DFT results

With HSE06, we obtain for Fe1 Li1 O4 P1 (Pnma, No. 62) a theoretical electronic band gap of 4.12 eV.
Calculations on I3 La4 Se2 (P-3m1, No. 164) with r2SCAN+rVV10 yield a theoretical electronic band gap of 0.00 eV.
Calculations on Y15NiSe16S16 (P1) with r²SCAN yield a theoretical electronic band gap of 0.64 eV.
Calculations on Mg4TiN4 (P-1) with DD-r2SCANH yield a theoretical electronic band gap of 3.40 eV.
Calculations on Ba3 La4 O9 (R3, No. 146) with DD-RSH-CAM with spin-orbit coupling yield a theoretical electronic band gap of 5.64 eV.
With r²SCAN, we obtain for Cd2 Li2 O3 (C2/m, No. 12) a theoretical electronic band gap of 0.83 eV.
With r²SCAN, we obtain for Co2 Ni3 (R-3m, No. 166) a theoretical electronic band gap of 0.00 eV.
Calculations on Ca2 Cd1 O4 Sr1 (Cmmm, No. 65) with HSE06 yield a theoretical electronic band gap of 4.04 eV.
Calculations on cubic SnO2 (Pa-3, No. 205) with r2SCANh yield a theoretical electronic band gap of 2.57 eV. Experiment gives SnO2 (phase not stated) a band gap of 3.5 eV (before swift heavy ion irradiation).
With r2SCANh, we obtain for Ag7 Al8 Cd16 Li1 S32 (I-42m, No. 121) a theoretical electronic band gap of 2.50 eV.
With r2SCAN+D4, we obtain for Ho3AlC3 (P3m1) (remark: 4f levels left out) a theoretical electronic band gap of 0.00 eV.
Calculations on Zn2SiSe4 (I-4) with an optimally tuned hybrid with spin-orbit coupling yield a theoretical electronic band gap of 3.17 eV.
Calculations on NaAg15Al16Se8S24 (P1) with r2SCANh yield a theoretical electronic band gap of 3.01 eV.
Calculations on Ba8 Cr1 F40 Rh7 (P-1, No. 2) with HSEsol yield a theoretical electronic band gap of 3.27 eV.
With HSE06, we obtain for ordered Ga0.5Al0.5O (R-3m, No. 166) (remark: without spin-orbit coupling) a theoretical electronic band gap of 0.00 eV.
With r²SCAN, we obtain for Al2 O4 Pb1 (Ama2, No. 40) a theoretical electronic band gap of 4.48 eV.
Calculations on Hf1 O6 Sn2 (Pnnm, No. 58) with r²SCAN yield a theoretical electronic band gap of 2.64 eV.
With r²SCAN, we obtain for C1 Nb3 Zn3 (Fd-3m, No. 227) a theoretical electronic band gap of 0.00 eV.
Calculations on YGa31O48 (P1) with r2SCANh yield a theoretical electronic band gap of 4.19 eV.
With an optimally tuned hybrid with spin-orbit coupling, we obtain for Bi1 F20 Sb3 (C2, No. 5) a theoretical electronic band gap of 7.32 eV.
With an optimally tuned hybrid with spin-orbit coupling, we obtain for Al1 Nb1 O6 Sr2 (Fm-3m, No. 225) a theoretical electronic band gap of 5.19 eV.
With HSE06, we obtain for stannite Cu2ZnSiSe4 a theoretical electronic band gap of 1.57 eV. Experiment gives Cu2ZnSiSe4 (wurtz-stannite, Pmn21) a band gap of 2.2 eV (indirect, E parallel to c, extrapolated to 0 K).
Calculations on Cu1 Ga1 Te4 Zn2 (I-42m, No. 121) with DD-r2SCANH with spin-orbit coupling yield a theoretical electronic band gap of 1.50 eV.
With HSE06, we obtain for Fe1 Gd7 O16 Sc8 (R-3m, No. 166) a theoretical electronic band gap of 0.00 eV.